When BaTl₄ (space group C2/m) (r2SCAN structure, axes b < c < a) is calculated with PBEsol, the mean Fermi velocity v_F is 5.87 ×10⁵ m/s.

When an O atom (bonded to 1 Ga and 3 Zn; 2.83 Å from the defect) at an O vacancy holding one H (charge -1; as H on metal; the missing O was bonded to 1 Ga and 3 Zn; nearest metals Zn at 1.5 Å, Zn at 1.6 Å, Zn at 1.8 Å, Zn at 2.0 Å and Zn at 3.3 Å) in amorphous Ga-Zn mixed oxide with a molar Ga-to-Zn ratio of 1:2 is calculated with r2SCAN (remark: not checked against measurements; a learned potential made the glass; metals trap two of the electrons, and in HSE06 such forms are almost never as stable as charge +1; without the cell's charged background, about 0.2 eV higher per unit of positive charge; with the core hole its sign may differ), the O 1s BE shift (initial state only) vs. mean O BE of the defect-free film is 0.26 eV and the O 1s BE shift (initial state only, same atom, defective minus pristine) is 0.16 eV.

We ran ωB97M-V//ωB97X-D3(BJ) on the gas-phase dissociative electron attachment e⁻ + V(NEtMe) → V⁻ + NEtMe (remark: not checked against measurements) and found that its thermodynamic energy threshold E_thr at 0 K is 2.29 eV.

When a two-atom system of uncharged Ne and S in free space (lowest electronic state found) is calculated with scalar-relativistic r2SCAN, the HOMO eigenvalue at an interatomic distance of 0.1 Å is -2.81 eV, the HOMO eigenvalue at an interatomic distance of 0.125 Å is -1.91 eV, the HOMO eigenvalue at an interatomic distance of 0.15 Å is -1.55 eV, the HOMO eigenvalue at an interatomic distance of 0.2 Å is -1.69 eV, the HOMO eigenvalue at an interatomic distance of 0.25 Å is -2.17 eV and the HOMO eigenvalue at an interatomic distance of 0.3 Å is -2.57 eV.

When a B substitutional on Mg (B_Mg) in MgO (space group Fm3̄m) (charge 0, spin 1/2, about C3v symmetry, nucleus: O with 1 B at 1.53 Å and 5 Mg at 2.09 to 2.38 Å, 1.53 Å from the atom with the most spin, mean of 3 alike) is calculated with PBEsol on HSE06 geometries, the isotropic hyperfine interaction with the oxygen-17 nucleus is -71.4 MHz, the uniaxial hyperfine constant b of the oxygen-17 nucleus (A∥ = a + 2b) is -4.67 MHz, the ¹⁷O nuclear quadrupole coupling e²Qq/h is -4.25 MHz and the spin density integrated over the atom's Voronoi cell is 0.039 electrons.

We ran r2SCAN on a vacancy of Si next to interstitial H in β-Si3N4 (space group P63/m) (charge -3) and found that its atoms-in-molecules (AIM) charge of one nitrogen atom 1.4 Å from the defect's center is -2.08 e, its ⟨q_Bader⟩ over 3 N atoms at 2.0 Å from the defect centre is -2.21 e, its atoms-in-molecules (AIM) charge of one silicon atom 2.6 Å from the defect's center is 3.08 e, its atoms-in-molecules (AIM) charge of one silicon atom 2.7 Å from the defect's center is 3.09 e, its ⟨q_Bader⟩ over 2 Si atoms at 2.9 Å from the defect centre is 3.08 e and its atoms-in-molecules (AIM) charge of one nitrogen atom 3.0 Å from the defect's center is -2.31 e.

When a substitutional nitrogen impurity (N_O) in amorphous In-Ga-Zn-O of composition In:Ga:Zn = 5:1:6 (at an O site originally bonded to Zn at 1.99 Å, In at 2.05 Å, Zn at 2.12 Å, In at 2.31 Å) is calculated with HISS (remark: a learned potential made the glass; not checked against measurements, and a related check on crystals missed; a single hole may be bound too weakly; one site in one model), the (0/+) defect level below the bottom of the conduction band is 1.92 eV, the (-/0) defect level below the bottom of the conduction band is 0.23 eV, the (0/+) defect level above the top of the valence band is 1.19 eV and the (-/0) defect level above the top of the valence band is 2.88 eV.

We ran transition-state theory on ωB97M-V//PBE0-D3(BJ) on the gas-phase reaction NiBr2 + H2 → NiHBr + HBr (remark: not checked against measurements; the saddle lies below the separated products; the program warned about an electronic state; oxidative addition wasn't searched) and found that its log10 of the pseudo-first-order rate constant in s⁻¹ at 100 Pa of co-reactant and 200 °C is -7.0, its log10 of the pseudo-first-order rate constant in s⁻¹ at 100 Pa of co-reactant and 300 °C is -4.6 and its log10 of the pseudo-first-order rate constant in s⁻¹ at 100 Pa of co-reactant and 400 °C is -3.0.